HSE06 on r2SCAN geometries run on amorphous In-Ga-Zn oxide (In:Ga:Zn = 10:1:1), In atom (bonded to 6 O; 2.66 Å from the defect) at interstitial H (charge -1; as a hydroxyl; nearest metals In at 2.6 Å, Ga at 2.7 Å, In at 2.7 Å, In at 2.7 Å and In at 2.8 Å) (remark: such values missed their lab check, which had only other elements; a learned potential made the glass; it may ionize in a larger cell; metals trap two of the electrons, and in HSE06 such forms are almost never as stable as charge +1) finished: quadrupole coupling constant C_Q of ¹¹⁵In = 213 MHz
r2SCAN+rVV10//rev-vdW-DF2 run on reaction Hf(N(CH3)2)* → Hf(CH3NCH2)* + H* on Hf/N-terminated HfN(100) (remark: this method puts whole depositions too far uphill; the program warned about an electronic state) finished: ΔE_rxn (species adsorbed separately) = -0.28 eV
ωB97M-V/C-PCM//B3LYP-D4 run on aqueous reaction between the OH⁻ anion and SiH3-Cl that breaks the Si–Cl bond, microsolvated by 3 additional H2O, c(etchant) = 1 mol/L, direct path without an adduct (remark: this method missed its lab check; no saddle was found, so a constrained structure stands in for it; in ωB97M-V/SMD it lies below a neighboring minimum, so is no barrier from that side) finished: G(TS) − G(separated reactants) at 25 °C for forming Si-O, breaking Si-Cl and transferring H = 33.7 kJ mol⁻¹
DD-r2SCAN + one-dimensional multiphonon theory with HSE06 coupling run on β-Si3N4 (P63/m), Zn on Si's site, net spin 1 μB at charge +1 and 2 μB at charge 0 (remark: the spin is unsure; a lower electronic state was found; one vibration describes it poorly; from an extrapolated curve; such values missed their lab check badly, and real capture can be far faster) finished: direct MPE hole capture cross section at room temperature (initial charge 0) = 4.1e-21 cm²
transition-state theory on r2SCAN+rVV10 run on methylated amorphous SiO2 as a model for SiOCH, with 2.8 Si–CH3 nm⁻² and 1.4 OH nm⁻², reaction O-H* + MoCl5 → O-MoCl4* + HCl at a full inhibitor layer of (dimethylamino)trimethylsilane (bound by SiMe3(NMe2) + H* → SiC3H9* + C2H7N; 0.7 per nm²), 1.45 nm² supercell, gas pressure 10 Pa (remark: not checked against measurements; one patch of a glass that a learned potential made; the slab may have a lower form; with estimated vibrations) finished: log10 of the site-normalised net rate (s⁻¹) at 250 °C, parallel reactions not considered = -16.0, log10 of the site-normalised net rate (s⁻¹) at 400 °C, parallel reactions not considered = -12.7, log10 of the site-normalised net rate (s⁻¹) at 550 °C, parallel reactions not considered = -10.5
HSE06 ΔSCF on r2SCAN+rVV10 geometries run on clean m-ZrO2(-111), Cl atom (bonded to 2 Zr of the surface) of reacted Cl2 (split into Cl (on O) and Cl (on Zr)), coverage 0.75 × 10¹⁴ cm⁻² (remark: not checked against measurements; other products may be lower) finished: ΔBE(Cl 2p3/2) vs. Cl bonded to Cl in Cl2(g) = -4.64 eV
rev-vdW-DF2 run on (0001) face of bare ruthenium, ordered monolayer of the phosphonic acid C12H11O3P (R-PO(OH)2 → RPO3H* + ½ H2, R = biphenyl-4-yl), surface density 3.97 molecules per nm², 2 in each cell (remark: this kind of calculation missed its lab check; such tilts were far too large) finished: avg. tail tilt vs. surface normal = 12.5 °
r2SCAN+rVV10 run on OH-terminated amorphous Al2O3 (7.2 OH nm⁻²), reaction O-H* + WOCl4 → O-WOCl3* + HCl, 1.11 nm² of surface per supercell (remark: one patch of a glass that a learned potential made; other bonds change too; the slab has a lower form) finished: H–Cl separation at the saddle point for the bond that forms = 1.52 Å, W–O separation at the saddle point for the bond that forms = 1.88 Å, O–H separation at the saddle point for the bond that breaks = 1.26 Å, W–Cl separation at the saddle point for the bond that breaks = 3.13 Å, lower limit on the imaginary-mode wavenumber at the TS = 663 cm^-1, zero-point energy correction to the transition-state energy relative to the separated reactants = -0.08 eV